## hexagonal GaN, Li–As defect pair (Li_Ga–As_N), charge -2, atom: As with 1 Li at 2.26 Å and 3 Ga at 2.26 Å, part of the defect
DFT (r2SCAN) results
Bader charge of As (ground state): -0.91 e

## ZnInGaO4 [R3m, rhombohedral], substitutional Sb on the Zn site (Sb_Zn), ordered supercell, q = +2, 1 unpaired e⁻, free carriers excluded as phonon scatterers, averaged over all directions
r²SCAN + T-matrix and Boltzmann transport results
remark: this method missed its lab check on dopants that give free carriers; the defect's scattering is probably a little low; leaves out scattering by the defect's spin or reorientation; the real, disordered material conducts heat much less well
threshold defect concentration (lowering the lattice thermal conductivity at 300 K by 10%): 4.6e+18 cm⁻³
threshold defect concentration (lowering the lattice thermal conductivity at 300 K by 50%): 1.1e+20 cm⁻³

## Ge4SeS3 [P-1, triclinic], substitutional Nb on the Ge site (Nb_Ge), ordered-alloy cell, site 2i, S coordination number 3, mean interatomic distance to these S atoms 2.44 Å
DD-RSH-CAM results
distance from the Nb atom to its nearest neighbour, S (charge -1): 2.51 Å
displacement of the Nb atom from the lattice site (charge -1): 0.80 Å

## zinc blende SiGe, substitutional Pt on the Si site (Pt_Si), an ordered alloy, charge +1, spin 1/2, about C3v symmetry, nucleus: Ge with 3 Si at 2.39 to 2.42 Å and 1 Pt at 2.43 Å, 2.43 Å from the atom with the most spin, mean of 3 alike
PBEsol on HSE06 geometries results
remark: sensitive to the k-mesh; rough, as it's sensitive to the k-mesh; the isotropic part lacks core polarization
isotropic ⁷³Ge hyperfine coupling a: -2.91 MHz
axial ⁷³Ge hyperfine coupling b (A∥ = a + 2b): -1.43 MHz